compound, space group, case, functional, remark, result
double perovskite Ba2YOsO6, -, "(1 1 0)-oriented surface, 8.8 Å slab", r2SCAN, not the ground state, DOS within ~0.2 eV of E_F 0.214 states/eV per atom; spin polarization near the Fermi level 48.08 %; maximum site-projected spin moment 1.234 μB
tetragonal Nb6VPt, #139, -, optB88-vdW, doubtful: it includes the strain energy of another functional's geometry, heat of formation -0.2 eV per atom
Pd4NiAl5, P4/mmm, -, r2SCAN, -, heat of formation -0.8 eV per atom
tetragonal SrNi2Ga2, #129, "(1 0 0)-oriented surface, 6.3 Å slab", PBEsol, -, calculated E_gap 0.0 eV
BeHfSi, P63/mmc, "(11-20) surface, 9.2 Å film", LDA, -, calculated E_gap 0.0 eV
monoclinic H6AlO4I, #15, "I-site S (S_I), 1 out of 4", PBEsol, -, total spin magnetic moment of the cell 1 μB; maximum site-projected spin moment 0.536 μB
monoclinic Co5Ni4Cu2Ag, #8, -, MACE-MPA-0 (machine-learned potential), -, G_Hill 65.08 GPa; Hill-averaged Young's modulus 172.9 GPa; maximum zone-centre phonon frequency ω_max of the modelled cell 269.3 cm^-1; Poisson's ratio from the Hill-averaged bulk and shear moduli 0.329; isotropic aggregate V_P 5.316 km/s; S-wave velocity of the polycrystalline material 2.686 km/s
tetragonal CoAu8, #139, "(1 0 0)-oriented surface, 17.4 Å slab", r2SCAN, not the ground state; doubtful: the reference from which the result counts may be unsound, surface energy 1.0 J m⁻²
EuVO4 (europium(III) vanadate), -, "film with its surfaces parallel to the (001) planes, thickness ≈ 11 Å", HSE06, -, maximum site-projected spin moment 5.963 μB
orthorhombic GdCuO3, #62, "(1 0 0)-oriented surface, 12.5 Å slab", HSE06, -, calculated E_gap 1.5 eV
AgSn2Bi, P21/m, -, HSE06, doubtful: it includes the strain energy of another functional's geometry, heat of formation 0.1 eV per atom
indium monoantimonide-I, -, "In-site Au (Au_In), 1 out of 16", MACE-MPA-0 (machine-learned potential), -, substitutional energy 0.3 eV
tetragonal NdNi2Sb2, #129, -, PBEsol+DMFT, -, highest long-lived on-site d-electron moment in the paramagnetic (PM) phase 0.057 μB; maximum instantaneous local moment of a d shell 0.946 μB; m*/m_band 1.184
tetragonal WMn2Si, #123, "neutral W monovacancy (V_W), calculated in a cell of 32 atoms", PBEsol+DMFT, -, highest long-lived on-site d-electron moment in the paramagnetic (PM) phase 0.707 μB; maximum instantaneous local moment of a d shell 2.030 μB
hexagonal BaMg6Au4, #187, -, HSE06, -, DOS within ~0.4 eV of E_F 0.386 states/eV per atom
orthorhombic Zr2Zn3, #43, "(1 0 0)-oriented surface, 6.9 Å slab", PET-OMat-S (machine-learned potential), -, surface energy 1.5 J m⁻²